Calculated properties

compound; space group; case; functional; remark; result
MoAl5; R-3c; at stoichiometry; RPBE + transition-state theory with r²SCAN vibrations; "the same calculation in r2SCAN missed its lab check on diffusion in compounds; a lower path may exist"; "activation energy for net-transport (non-tracer) diffusion of Al in the basal plane at 300 °C 1.24 eV; log10[D_Al (cm² s⁻¹)] for net mass transport, not tracer diffusion, at 100 °C, ⊥ c -18.4; log10[D_Al (cm² s⁻¹)] for net mass transport, not tracer diffusion, at 300 °C, ⊥ c -12.6; log10[D_Al (cm² s⁻¹)] for net mass transport, not tracer diffusion, at 400 °C, ⊥ c -11.0"
AlPd; P2_13; at stoichiometry; RPBE + transition-state theory with r²SCAN vibrations; the same calculation in r2SCAN missed its lab check on diffusion in compounds; "diffusion activation energy Q of Al for net transport, not tracer diffusion, at 300 °C 2.50 eV; log10 of the mass-transport (non-tracer) diffusion coefficient of Al in cm²/s at 100 °C -34.6; log10 of the mass-transport (non-tracer) diffusion coefficient of Al in cm²/s at 300 °C -22.8; log10 of the mass-transport (non-tracer) diffusion coefficient of Al in cm²/s at 400 °C -19.6"